First-principles data

Crystal & Space group & Case & Functional & Remark & Result \\
\hline
cubic SiC (silicon carbide) & F-43m & substitutional Ta on the Si site at the C-core 30° Shockley partial, Burgers vector 1/6⟨112⟩, line along ⟨110⟩, glide plane (111), core structure: glide set, with its core atoms paired along the line, one defect per 12.3 Å of line & DFT-r2SCAN & not checked against measurements & core-site defect level (+1/0) above bulk E$_v$ 1.10 eV; core-site defect level (0/-1) above bulk E$_v$ 1.44 eV \\
hexagonal AlN (aluminum nitride) & P6$_3$mc & Al-site Co at a c-type TSD, b = [0001], u = [0001], lowest-energy core of those found, linear defect density 1/(10.0 Å) & DFT-r2SCAN & not checked against measurements & core-site defect level (0/-1) above bulk E$_v$ 2.25 eV; core-site defect level (-1/-2) above bulk E$_v$ 3.16 eV; ε(+1/0) − E$_{VBM}$ in the bulk 0.55 eV; ε(0/-1) − E$_{VBM}$ in the bulk 1.86 eV; ε(-1/-2) − E$_{VBM}$ in the bulk 4.73 eV \\